Simulation summary

ωB97X-D3(BJ) run on gaseous IrOBr4⁺, singlet, rearranged, cation of: tetrabromooxoiridium finished: ZPE = 0.186 eV, lowest harmonic frequency = 29 cm^-1, highest harmonic frequency = 1079 cm^-1
r2SCAN + Boltzmann transport with a constant relaxation time run on Y2ReC2 in Pnma, DFT-r2SCAN optimised structure, b0 < a0 < c0 (remark: this method missed its lab check on Hall coefficients for a constant mean free path; the mean Hall coefficient's sign depends on the scattering that is assumed) finished: weak-field ordinary Hall coefficient at 295 K with the magnetic field along the a axis = -9.02 ×10⁻¹⁰ m³/C, 295 K ordinary Hall coeff. (low field, B along b, − for electrons, + for holes) = 11.3 ×10⁻¹⁰ m³/C, low-field ordinary Hall coefficient RH at 295 K for B ∥ c = -9.57 ×10⁻¹⁰ m³/C, direction-averaged initial slope dρ_H/dB of the ordinary Hall resistivity at 295 K (negative if electron-like) = -2.43 ×10⁻¹⁰ m³/C
B2GP-PLYP-D3(BJ)//ωB97X-D3(BJ) run on gaseous Ga(PH3), name: (phosphine)gallium (remark: not checked against measurements) finished: ionization energy without geometry relaxation = 5.44 eV, IP_ad = 5.29 eV, EA (vertical) = 0.12 eV, adiabatic electron affinity EA_ad = 0.25 eV, VDE (anion) = 0.31 eV
r2SCAN with semicore states run on amorphous InGaZnO4 of low density (5.24 g/cm³), O atom (bonded to 3 In and 1 Zn at 1.94 to 2.44 Å), defect-free, quenched sample 4 (remark: such values missed their lab check; a learned potential made the glass; the sign means little, as η is near 1) finished: nuclear quadrupole coupling constant C_Q of ¹⁷O = 2.19 MHz
r2SCAN run on amorphous 1:3:2 indium-gallium-zinc oxide, O atom (bonded to 2 In, 1 Ga and 1 Zn; 3.35 Å from the defect) at interstitial H (charge -1; as H on metal; nearest metals Zn at 1.6 Å, In at 2.1 Å, Ga at 2.4 Å, Ga at 3.1 Å and Ga at 3.2 Å) (remark: such values missed their lab check; a learned potential made the glass; usually not the lowest form at this charge; includes a lasting rearrangement of the glass; the sign means little, as η is near 1) finished: nuclear quadrupole coupling constant C_Q of ¹⁷O = 3.88 MHz, asymmetry parameter of the nuclear quadrupole interaction = 0.98
PBEsol ΔSCF on r2SCAN+rVV10 geometries run on (101) surface of α-cristobalite SiO2 with a single-silanol density of 4.9 nm⁻², surface O atom (bonded to Si, and to Hf of the adsorbate; 0.3 Å below the adsorbate-free surface's top heavy atom) beside the adsorbed product of the step O-Hf(NEtMe)3* + N2H4 → O-Hf(NEtMe)2(NHNH2)* + HNEtMe (earlier: Hf(NEtMe)4 binds at O-H and loses NEtMe as HNEtMe), coverage = 0.61/nm2 (remark: its lab check passed, but had no case like this; the product may have lower forms) finished: BE(O 1s) relative to E_vac of the surface prior to adsorption (single-line experimental calibration) = 536.56 eV, O 1s binding energy shift relative to the substrate peak = -1.38 eV
CCSD(T)//PBE0-D3(BJ) run on the gas-phase reaction ZrEt4 + NH3 → ZrEt3(NH2) + C2H6 (remark: not checked against measurements; the barrier from the reactants' complex may be much higher) finished: one-step activation enthalpy at 298 K relative to the separated reactants = 14.4 kJ/mol
r2SCAN run on monoclinic Ga2O3, substitutional Ag on the Ga site (AgGa), Ga site surrounded by 6 O atoms averaging 2.00 Å away, m_tot(q = +1) = 1 μB, m_tot(q = 0) = 2 μB (remark: such values missed their lab check) finished: emission FWHM at 0 K for electron capture in charge state +1 = 0.53 eV
HSE06 on r2SCAN+rVV10 geometries run on superlattice of alternating rutile TiO2 and SiO2 layers in the (001) orientation, periodic 2/1 stack of cation planes, vanishing stress tensor, sp. gr. P21/c (remark: not checked against measurements) finished: theoretical energy gap = 3.08 eV
PBEsol on rescaled r2SCAN geometries (VASP) run on Al in Fm-3m, substitutional Ni solute on the Al site at a coherent (111) twin boundary, relative to the bulk site (remark: not checked against measurements) finished: segregation energy in a hexagonally stacked layer 0.0 Å from the fault centre = 0.032 eV, site energy ΔE in a cubic (ABC) stacking environment, 2.3 Å from the central plane of the planar defect = 0.077 eV, site energy ΔE in a cubic (ABC) stacking environment, 4.6 Å from the central plane of the planar defect = -0.021 eV
r2SCAN run on polar orthorhombic (Pca21) ZrO2 with Sc on 3.12% of the cation sites and Nb on 3.12% of the cation sites, no applied stress, random alloy modelled by one Zr30ScNbO64 SQS, single-domain, axis convention: 1 the longest axis, 3 parallel to P on the fluorite-referenced branch (remark: not checked against measurements) finished: stiffness tensor element c44 = 85 GPa, stiffness tensor element c55 = 82 GPa, stiffness tensor element c66 = 120 GPa
rev-vdW-DF2 on r2SCAN+rVV10 geometries run on a-Si:H with 10 at.% H (H12Si108 model), reaction Si-H + H2O → Si-OH + H2 of one molecule with one Si-H bond, bond with min. ETS among those tested (remark: barely checked against measurements; a learned potential made the glass; probably about 0.2 eV too low, to judge by coupled cluster on molecules) finished: Ea (from the molecule's lowest state next to the bond) = 1.54 eV
PBEsol on rescaled r2SCAN geometries run on TiN in Fm-3m, freestanding 0.45-nm-thick (110)-oriented thin film, 3-atomic-layer-thick film finished: N(EF) = 0.534 states/(eV atom)
HSE06 on r2SCAN geometries run on amorphous In-Ga oxide (In:Ga = 1:2), O atom (bonded to 1 In and 2 Ga; 3.06 Å from the defect) at an O vacancy holding two H (charge +2; as one H on metal and a hydroxyl; the missing O was bonded to 4 Ga; nearest metals Ga at 1.8 Å, Ga at 2.0 Å, Ga at 2.2 Å, Ga at 2.2 Å and Ga at 3.3 Å) (remark: such values missed their lab check; a learned potential made the glass) finished: nuclear quadrupole coupling constant C_Q of ¹⁷O = 5.67 MHz
r2SCAN+rVV10 run on ordinary In–O bond in the vicinity of the interface of amorphous Al2O3 on amorphous InGaZn4O7, 2.0 Å into the amorphous InGaZn4O7 from interface 2, total charge 0, reaction: among the atoms of In-O + HF, a step that breaks In-O, Zn-F, Zn-O, Zn-O, O-H and Al-O and forms In-F, Zn-O, Zn-O, Zn-F, O-Al, Al-O and O-H (remark: one path at one site in one model; a more direct path may be much lower; not checked against measurements) finished: apparent activation energy relative to the separated neutral site and gas-phase HF = 0.09 eV
r2SCAN-D4//ωB97X-D3(BJ) run on the gas-phase ion-pair formation e⁻ + SnMe3(NEt2) → SnMe2(NEt2)⁺ + CH3⁻ + e⁻ (remark: not checked against measurements) finished: 0 K thermochemical limit for the reaction = 8.60 eV